First-principles data

| compound | symmetry | case | theory | remark | zirconium-91 principal hyperfine coupling (smallest in magnitude) [MHz] | ⁹¹Zr principal hyperfine coupling constant of intermediate magnitude [MHz] | zirconium-91 principal hyperfine coupling (largest in magnitude) [MHz] |
|---|---|---|---|---|---|---|---|
| monoclinic ZrO2 | P21/c | N on O's site next to Si on Zr's site, charge +2, spin 1/2, on the O site with 3 Zr at a mean 2.09 Å, about C1 symmetry, nucleus: Zr with 6 O at 2.05 to 2.28 Å and 1 N at 2.24 Å, 2.24 Å from the atom with the most spin | HSE06 | the isotropic part is numerically unsure by about 3 MHz; the isotropic part lacks core polarization | 5.63 | 5.93 | 7.61 |